1. InGaZnO4 in the amorphous phase, O atom (bonded to 1 Ga and 2 Zn at 1.81 to 1.97 Å), defect-free, quenched sample 8: r2SCAN (remark: such values missed their lab check; a learned potential made the glass) quadrupole coupling C_Q of ¹⁷O 6.32 MHz, field-gradient asymmetry η 0.30